Simulation summary

At the RPBE on rescaled r²SCAN geometries level, a freestanding [100]-oriented nanowire, 1.6 nm in diameter, of cubic titanium nitride (Fm-3m, cubic) (wire stoichiometry Ti<sub>45</sub>N<sub>45</sub>, 90 atoms in the 1D unit cell) (remark: this method missed its lab check on elements' work functions) shows a work function of 2.70 eV.

At the r2SCAN meta-GGA level, the Ge-H pair (Ge<sub>Si</sub>–H<sub>i</sub>) in beta-silicon nitride (total spin moment of 0 μB in the +1 charge state and 1 μB in the 0 charge state) (remark: it has rearranged away from the named sites; one charge is never the lowest (negative U); from an extrapolated curve; such values missed their lab check) shows a relaxation energy (charge 0, from the geometry of charge +1) of 3.24 eV.

According to HSE06 hybrid DFT, substitutional phosphorus on the sulfur sublattice of a suspended 2H-MoS<sub>2</sub> monolayer at 2% compressive biaxial strain (remark: depends on the cell's size; such values missed their lab check) has a transition level above valence band (+1/0) of -0.22 eV, a transition level below conduction band (+1/0) of 2.72 eV and a transition level relative to the vacuum level (+1/0) of -6.50 eV.

At the LC-ωPBE-D3(BJ)/SMD//B3LYP-D4 level, the aqueous oxidation of the Si-Sn bond of Si(OH)3-SnH3 (a cluster model of SiGeSn) by peracetic acid (3 further explicit waters, etchant at 1 mol/L, an alternative to the lowest path found, one-step oxidation) (remark: this method missed its lab check) shows a Gibbs energy barrier at 25 °C (largest rise from the reactants or any minimum reached first) of 80.3 kJ/mol.

At the HSE06 on r²SCAN geometries level, a Ga atom (bonded to 4 O; 3.36 Å from the defect) at interstitial H (charge -1; as a hydroxyl; nearest metals In at 2.6 Å, In at 2.6 Å, Ga at 2.7 Å, In at 2.7 Å and Ga at 3.0 Å) in a-InGaZnO (In:Ga:Zn = 3:2:1) (remark: such values missed their lab check; a learned potential made the glass; it may ionize in a larger cell; metals trap two of the electrons, and in HSE06 such forms are almost never as stable as charge +1) shows a quadrupole coupling C_Q of ⁷¹Ga of 23.3 MHz.

At the r2SCAN meta-GGA level, an O atom (bonded to 2 In and 2 Zn; 3.26 Å from the defect) at an O vacancy (charge 0; the missing O was bonded to 1 In and 2 Zn; nearest metals In at 1.3 Å, Zn at 1.7 Å, Zn at 2.7 Å, Zn at 2.8 Å and Zn at 3.2 Å) in a-InGaZnO (In:Ga:Zn = 5:1:6) (remark: such values missed their lab check; a learned potential made the glass; includes a lasting rearrangement of the glass) shows a quadrupole coupling C_Q of ¹⁷O of -3.44 MHz and a field-gradient asymmetry η of 0.39.

According to a mean-field microkinetic model on optB88-vdW//rev-vdW-DF2 (worse than guessing on published processes), the Zr(N(CH<sub>3</sub>)<sub>2</sub>)4-then-SiH<sub>3</sub>CH<sub>3</sub> thermal ALD process for ZrSi<sub>2</sub> on Si-terminated ZrSi<sub>2</sub>(021) (axes c < a < b) (doses: 10 Pa for 2 s then 100 Pa for 10 s, with 5 s purges) (remark: this model missed its lab check; growth from the precursor alone may be false; the model has no sink for the precursor's carbon, so any that stays limits growth; saturation is unsure, as dense layers rebuild the surface; no growth of ZrSi2, with solid C favoured; that may be false, as this functional puts deposition too far uphill) has a net Si growth per cycle (100 °C) of 0.00 atoms/nm² and a net Zr growth per cycle (100 °C) of 0.00 atoms/nm².

According to rev-vdW-DF2, the reaction CHCCHCHCO* → CHCCHCHC* + O* on Ir(100) has a C-O distance in the transition state (breaking bond) of 2.02 Å, a magnitude of the transition state's imaginary frequency (rigid slab) of 368 cm-1, a net Bader charge on the adsorbate in the transition state of -1.13 e and a zero-point correction to the forward barrier of -0.04 eV.

At the DFT-LDA level, SnS-type Ge<sub>2</sub>SSe monolayer, GeS side up and GeSe side down (structural relaxation initialized in a polar state) (remark: not checked against measurements) shows a lattice constant along the armchair axis of 4.011 Å, a lattice constant along the zigzag axis of 3.818 Å, a thickness between its outer atomic planes of 2.48 Å, a polar displacement of the metals along the armchair axis of 0.290 Å, an in-plane 2D polarization of 328 pC/m and an electrostatic potential step (vacuum above minus below) of -0.010 V.

According to ωB97X-D3(BJ), the complex of Ta(CH<sub>3</sub>)<sub>2</sub>F<sub>3</sub> with Al(CH<sub>3</sub>)<sub>2</sub>F formed when Ta(CH<sub>3</sub>)F<sub>4</sub> and Al(CH<sub>3</sub>)<sub>3</sub> exchange ligands in the gas phase (spin-zero state) has a Al-F distance (bond that the reaction forms) of 1.79 Å and a Al-F Mayer bond order (bond that the reaction forms) of 0.63.

At the B2GP-PLYP-D3(BJ)//ωB97X-D3(BJ) level, the gas-phase dissociative ionization e⁻ + Se(tBu)2 → Se(tBu)⁺ + tBu + 2 e⁻ (remark: not checked against measurements) shows a thermochemical threshold energy at 0 K of 10.70 eV.

At the PBEsol at r²SCAN's lattice level, the As-B pair (As<sub>N</sub>–B<sub>Ga</sub>) in wurtzite gallium nitride (P6<sub>3</sub>mc, hexagonal) (charge +2, C1 symmetry, local vibrational mode: the 2nd highest of 8) shows a harmonic wavenumber of 897 cm-1.

According to non-spin-polarized r²SCAN+rVV10//rev-vdW-DF2 in VASP, the reaction NH* + O* → OH* + N* on Ni2Al3(10-11) (remark: the same calculation in rev-vdW-DF2 missed its lab check; these minima needn't be the lowest) has a forward barrier from the local minimum just before the transition state of 0.659 eV and a reverse barrier from the local minimum just after the transition state of 1.718 eV.

At the G0W0@ωB97X-D3(BJ)//ωB97X-D3(BJ) level, gaseous InF(OH)2 (name: fluorodihydroxoindium) (remark: not checked against measurements) shows a binding energy of occupied level 2 (counted from the highest, with levels of like energy grouped) of 12.3 eV, a binding energy of occupied level 3 (counted from the highest, with levels of like energy grouped) of 12.5 eV, a binding energy of occupied level 4 (counted from the highest, with levels of like energy grouped) of 13.8 eV, a binding energy of occupied level 5 (counted from the highest, with levels of like energy grouped) of 15.0 eV, a binding energy of occupied level 6 (counted from the highest, with levels of like energy grouped) of 16.0 eV and a binding energy of occupied level 7 (counted from the highest, with levels of like energy grouped) of 17.2 eV.

At the HSE06 + one-dimensional multiphonon theory level, In-site Na in zinc blende indium phosphide (F-43m, cubic) (total spin moment of 1 μB in the -1 charge state and 0 μB in the -2 charge state) (remark: from an extrapolated curve; such values missed their lab check badly, and real capture can be far faster) shows a direct multiphonon capture cross-section at 300 K (electron capture at charge -1) of 1.4e-19 cm², a direct multiphonon capture cross-section at 150 K (electron capture at charge -1) of 1.2e-21 cm², a direct multiphonon capture cross-section at 450 K (electron capture at charge -1) of 1.4e-18 cm², a direct multiphonon capture coefficient at 300 K (electron capture at charge -1) of 5.9e-12 cm³/s and an activation energy of the capture cross-section near 300 K (electron capture at charge -1) of 0.16 eV.

At the r2SCAN meta-GGA level, the recoil ejection of HfCl3 from the surface of chlorinated HfO<sub>2</sub>(-111) (monoclinic) with 2.3 terminal Cl and 6.9 bridging Cl per square nanometre (kick along the outward normal to the entire HfCl<sub>3</sub> group with the ligands it shares with neighbours, 4 Hf–O and 5 Cl–Hf surface bonds, Hf 2.16 Å beneath the top atom, cell area 1.31 nm², 0 K) (remark: on a coarse k-mesh that may miss the band edges) shows a calculated band gap of the slab (before the kick) of 3.66 eV.

According to HSE06 ΔSCF on r²SCAN+rVV10 geometries, a C atom (in C5H5MgO3; bonded to H, O and 2 C; one of 2 alike) of the adsorbed product of the step O-Mg(C5H5)* + O3 → O-Mg(C5H5O3)* (earlier: MgCp2 binds at O-H and loses Cp as CpH) on α-cristobalite SiO2(101) with 4.9 single silanols per nm² (coverage 0.61 per nm²) (remark: not checked against measurements; the product may have lower forms) has a core-level C 1s binding-energy shift (relative to C bonded to H, 2 C and Mg in gaseous MgCp2) of 1.48 eV.

According to r2SCAN meta-GGA, a Zn atom (with a share of the trapped electrons; neighbours O at 1.99, 2.03 and 2.13 Å; nearest metal Zn at 2.67 Å; 1.44 Å from the defect) at an O vacancy (charge 0; the missing O was bonded to 4 Zn; nearest metals Zn at 1.4 Å, Zn at 1.6 Å, Zn at 1.7 Å, Zn at 2.3 Å and Zn at 3.1 Å) in In-Zn-O in the amorphous phase (In:Zn at. ratio 1:2) (remark: such values missed their lab check; a learned potential made the glass; the sign means little, as η is near 1) has a quadrupole coupling C_Q of ⁶⁷Zn of 10.5 MHz and a field-gradient asymmetry η of 0.87.

According to rev-vdW-DF2, the surface reaction SiH<sub>3</sub>CH<sub>3</sub>* → SiH<sub>2</sub>CH<sub>3</sub>* + H* over IrSi(011), Si-terminated, axes b < a < c, with a preadsorbed F density of 5.1 per nm² (surface cell area 1.57 nm²) (remark: this method missed its lab check on clean surfaces' barriers; any barrier to entering the layer is left out) has an energy of the transition state relative to the gas-phase reactant of -0.65 eV.

According to harmonic transition-state theory on r²SCAN+rVV10//rev-vdW-DF2, N(CH<sub>3</sub>)<sub>2</sub>(ads) → CH<sub>3</sub>NCH<sub>2</sub>(ads) + H(ads) on NbSi<sub>2</sub>(10-12) (Si termination, N precoverage 5.9 nm⁻²) (surface cell area 1.53 nm²) (remark: the same calculation in rev-vdW-DF2 missed its lab check on clean surfaces' barriers; the surface itself rearranges; the layer rearranges into a lower form than its reference; the layer has a lower arrangement that the search missed; the barrier may be too low, as DFT didn't follow the whole path) has a log10 of the backward rate constant in s⁻¹ (300 °C, per site at unit coverages) of -0.1.

According to HSE06 hybrid DFT, the Y-vacancy pair (Y<sub>Hf</sub>–V<sub>O</sub>) in ordered Hf<sub>0.5</sub>Zr<sub>0.5</sub>O<sub>2</sub> (Pc, monoclinic) (polar orthorhombic phase, Hf and Zr in alternate (001) planes, charge 0, spin 1/2, on the O site with 2 Hf and 1 Zr at a mean 2.11 Å, about C1 symmetry, nucleus: O with 2 Hf at 2.02 to 2.21 Å and 1 Zr at 2.15 Å, 4.05 Å from the atom with the most spin) has a principal ¹⁷O hyperfine value (smallest in size) of -6.07 MHz, a principal ¹⁷O hyperfine value (middle in size) of -6.27 MHz, a principal ¹⁷O hyperfine value (largest in size) of -12.8 MHz and a core-polarization part of the isotropic ¹⁷O hyperfine coupling of 1.46 MHz.

At the r²SCAN+rVV10//rev-vdW-DF2 level, Ni(CH3N(CH3)CH2CHN(CH3)CH3) adsorbed on Ni/Si-terminated NiSi(010) (axes b < a < c) (remark: the same calculation in rev-vdW-DF2 missed its lab check) shows a formation energy (against Ni(s), CH4(g), NH3(g) and H2(g)) of 3.80 eV.

At the r2SCAN meta-GGA level, Si (Fd-3m) with Cd on 0.781% of the Si sites (3.9×10²⁰ cm⁻³) (periodic array of neutral dopants, at the undoped r2SCAN lattice, no spin-orbit coupling) (remark: not checked against measurements; its carriers are neither clearly free nor bound; the valence band edge is ill-defined) shows a calculated mean energy of the minority-spin impurity band in the gap (above the valence band edge) of 0.31 eV, a calculated bottom of the minority-spin impurity band in the gap (above the valence band edge) of 0.16 eV, a calculated top of the minority-spin impurity band in the gap (above the valence band edge) of 0.47 eV, a filling of the minority-spin impurity band in the gap of 13 %, a share on Cd of the minority-spin impurity band in the gap of 18 % and a share on Cd's neighbors of the minority-spin impurity band in the gap of 28 %.

According to LAK on r²SCAN geometries, an O atom (neighbours Zn at 1.94 Å (which has 4 O), In at 2.05 Å (3 O), In at 2.14 Å (5 O); 4.84 Å from the defect) at an O vacancy holding one H (charge 0; as H on metal; the missing O was bonded to 2 In and 2 Zn; nearest metals Zn at 1.8 Å, Zn at 2.1 Å, In at 2.5 Å, In at 2.8 Å and In at 3.1 Å) in amorphous In-Zn oxide (In:Zn = 2:1) (remark: not checked against measurements; a learned potential made the glass; it may ionize in a larger cell; this form is never the stable one in HSE06) has an isotropic ¹⁷O hyperfine coupling of -62.8 MHz, a principal ¹⁷O hyperfine value (smallest in size) of -51.1 MHz, a principal ¹⁷O hyperfine value (middle in size) of -51.9 MHz and a principal ¹⁷O hyperfine value (largest in size) of -85.4 MHz.

At the HSE06 hybrid DFT level, a Ga vacancy near the Al<sub>2</sub>SiO<sub>5</sub>/GaN(0001) interface (6.1-Å depth in GaN relative to interface 1, (0001) (Ga-polar) GaN face adjoining Al<sub>2</sub>SiO<sub>5</sub>, bonded to 4 N atoms) (remark: one site in one model; a metastable level; the defect moves or rebonds away from this site; a broken-symmetry spin state; this method missed its lab check; includes rebonding) shows a vertical level above valence band of GaN (charge +2 to +1) of 2.66 eV, a relaxation energy after the vertical transition (charge +2 to +1) of 1.70 eV and a mass-weighted displacement ΔQ between the charge states (+2/+1) of 11.7 amu^½ Å.

At the r²SCAN on HSE06 geometries level, the Ti-O pair (Ti<sub>Si</sub>–O<sub>i</sub>) in 4H-silicon carbide (4H polytype, charge -1, spin 1/2, on the quasi-cubic site of Si, about Cs symmetry, nucleus: O with 1 C at 1.40 Å, 1 Si at 1.62 Å and 1 Ti at 1.95 Å, part of the defect, 1.95 Å from the atom with the most spin) (remark: this charge is never the stable one; sensitive to the k-mesh; in a test radical the isotropic part was over 25% off the all-electron value) shows an isotropic ¹⁷O hyperfine coupling a of -21.9 MHz and an axial ¹⁷O hyperfine coupling b (A∥ = a + 2b) of -0.78 MHz.

According to r2SCAN meta-GGA, Al-site Fe in rhombohedral lanthanum aluminate (remark: this charge state isn't settled) has a distance from the Fe atom to its nearest neighbour, O (charge +1) of 1.86 Å and a displacement of the Fe atom from the lattice site (charge +1) of 0.00 Å.

According to HSE06-D3(BJ)//r²SCAN+rVV10, the reaction Al(DME)* + 3 F* → AlF3(DME)(g) (DME = 1,2-dimethoxyethane) at the added Al atom (originally bonded to 5 F) on AlF<sub>3</sub>/α-AlF<sub>3</sub>(01-12) with one AlF<sub>3</sub> unit added (1.92 nm² surface cell) (remark: not checked against measurements; a state may be metastable) has a desorption energy of the etch product of 3.52 eV.

At the r²SCAN+rVV10 level, the reaction OH(surface) + 1/2 Cl2(g) → Cl(surface) + 1/2 O2(g) + 1/2 H2(g) on Si(111), with one OH on each top Si atom, after replacing 5.2 OH per nm² by Cl (1.15 nm² cell) (remark: this method missed its lab check on metals) shows a mean reaction energy (from zero up to this coverage) of 1.37 eV.

According to binary-encounter-Bethe (BEB) theory on G0W0 levels//ωB97X-D3(BJ), gaseous MoMe2 (name: dimethylmolybdenum) (remark: not checked against measurements) has an electron-impact ionization rate coefficient (Maxwellian electrons, kT = 2 eV) of 1e-15 m³/s, an electron-impact ionization rate coefficient (Maxwellian electrons, kT = 3 eV) of 6e-15 m³/s, an electron-impact ionization rate coefficient (Maxwellian electrons, kT = 5 eV) of 3e-14 m³/s and an electron-impact ionization rate coefficient (Maxwellian electrons, kT = 10 eV) of 1.2e-13 m³/s.

According to r²SCAN+rVV10, a single Ta adatom on diamond(111), with one H on each top C atom has a distance to the nearest H atom (at its lowest site) of 2.40 Å, a height above the clean surface's outermost atom (at its lowest site) of 2.40 Å, a Bader charge (at its lowest site) of 0.04 e and a magnitude of its Hirshfeld spin moment (at its lowest site) of 2.89 μB.

At the HSE06 hybrid DFT level, a near-interface V_P at the Al<sub>2</sub>O<sub>3</sub>/InP(001) interface, In-terminated (site 8.0 Å inside InP from interface 1, where the upper (001) face of InP, terminated by cations, meets Al<sub>2</sub>O<sub>3</sub>, with 4 In nearest neighbours) (remark: one site in one model; this method missed its lab check) shows a transition level above valence band of InP (+1/-1) of 1.05 eV, a transition level below conduction band of InP (+1/-1) of 0.27 eV, a transition level above valence band of amorphous Al2O3 (+1/-1) of 2.84 eV and a transition level below conduction band of amorphous Al2O3 (+1/-1) of 2.60 eV.